Calculated properties

## Si(100)-2×1 with the dangling bond of every dimer atom saturated by one H, etch step (*Si)2(*SiH)SiCl + HF(g) → (*Si)2SiClF + *SiH2 (HF breaking the Si-Si dimer bond), 1.18 nm² slab model
HSE06-D3(BJ)//r2SCAN+rVV10 results
remark: its k-points omit Γ, so the gap may be too wide
calculated initial thin-slab band gap including surface states: 2.10 eV
pre-reaction highest occupied energy level of the slab with respect to vacuum: -5.71 eV
energy of the lowest unoccupied state of the initial slab, referenced to vacuum: -3.61 eV
calculated gap between the highest occupied and lowest unoccupied levels of the thin slab at the TS, including surface states: 2.13 eV
calculated post-reaction thin-slab bandgap (products adsorbed, surface states included): 2.15 eV

## single-silanol-terminated (101) surface of α-cristobalite SiO2 with a hydroxyl density of 4.9 nm⁻², etch step (*O)2SiF2 + CH3F(g) → (*O)SiF3 + *OCH3 (CH3F breaking the Si-O back bond; once the site has reacted with 1 HF), 1.63 nm² slab model
HSE06-D3(BJ)//r2SCAN+rVV10 results
calculated initial thin-slab band gap including surface states: 7.72 eV
pre-reaction highest occupied energy level of the slab with respect to vacuum: -9.16 eV
energy of the lowest unoccupied state of the initial slab, referenced to vacuum: -1.44 eV
calculated gap between the highest occupied and lowest unoccupied levels of the thin slab at the TS, including surface states: 3.96 eV
calculated post-reaction thin-slab bandgap (products adsorbed, surface states included): 7.46 eV